First-principles data

| compound | theory | remark | distance to the nearest H atom (at its lowest site) [Å] | height above the clean surface's outermost atom (at its lowest site) [Å] | Bader charge (at its lowest site) [e] | magnitude of its Hirshfeld spin moment (at its lowest site) [μB] |
|---|---|---|---|---|---|---|
| adsorbed Sn monomer on fully H-capped Si(111) (one H per topmost Si) | r2SCAN+rVV10 | it has partly or wholly broken a bond of the surface | 1.78 | 1.05 | 0.64 | 0.00 |
| Co/TiN(111) (single adatom, 1 ML NH adsorbed at next-layer N sites) | r2SCAN+rVV10 | the adatom is metastable, as it's lower once it enters or rearranges the surface; it has partly or wholly broken a bond of the surface; an idealized termination | 1.59 | -0.04 | 0.84 | 2.10 |